Computed values

HSE06-D3(BJ)//r2SCAN+rVV10 with a ωB97M-V cluster correction predicts that the etch step (*O)2Si(CH3)2 + H2O(g) → (*O)2Si(CH3)(OH) + CH4(g) (H2O replacing CH3) on amorphous SiO2 with a surface Si-CH3 density of 4.1 nm⁻² (at the silicon atom that originally has 1.64 and 1.65 Å Si-O bonds and 1.84 and 1.85 Å Si-C bonds, losing the 1.85 Å bond, 1.45 nm² per cell) (remark: r2SCAN+rVV10 missed its lab check on barriers; may include the release of crowding strain; one patch of a glass that a learned potential made; one site of one small amorphous model) has an activation energy from the adsorbed state of 2.43 eV.